Task: estimate the PBEsol result for CrCu4Te3Se (space group Cm, monoclinic).
Answer: enthalpy of formation -0.04 eV atom⁻¹

Q: What does SevenNet-0 (machine-learned potential) give for Al4Ru2PtCo (space group P4mm, tetragonal)?
A: The enthalpy of formation is -0.81 eV atom⁻¹.

Task: estimate the PBEsol result for Zn3FeLu4 (space group P4/mmm, tetragonal).
Answer: enthalpy of formation -0.24 eV atom⁻¹

Task: estimate the MACE-MPA-0 (machine-learned potential) result for NiCo7 (space group P-6m2, hexagonal).
Answer: enthalpy of formation 0.00 eV atom⁻¹

Q: What does LDA give for Pt2SrSiGe (space group I4mm, tetragonal) (remark: doubtful: it includes the strain energy of another functional's geometry)?
A: The enthalpy of formation is -0.85 eV atom⁻¹.

Task: estimate the LDA result for AgRbSiBr6 (space group P312, trigonal).
Answer: enthalpy of formation -1.15 eV atom⁻¹

Q: What does PBEsol give for Ta4Mo3 (space group R3m)?
A: The enthalpy of formation is -0.11 eV atom⁻¹.

Q: What does HSE06 give for HfZrCu2Ga2 (space group P-6m2) (P-6m2 order with 25% unlike pairs) (remark: doubtful: it includes the strain energy of another functional's geometry)?
A: The enthalpy of formation is -0.46 eV atom⁻¹.